{"formula": "Si(100)-(2×1), with one NH2 and one H on each dimer, and every NH2 on the same side of the row", "case": "band of the Si-N stretch of NH bonded to Mo and Si (mixed with the Mo-N stretch of NH bonded to Mo and Si; motion of the slab's own bonds; one mode per cell) at the reacting site after the step N-H* + MoO2Cl2 → N-MoO2Cl* + HCl, 1.2 nm² cell", "xc": "DFT (PBEsol)", "remark": "not checked against measurements; the product may have lower forms; rough, from few k-points", "in-plane infrared intensity I_x + I_y per cell [km/mol]": 2.7}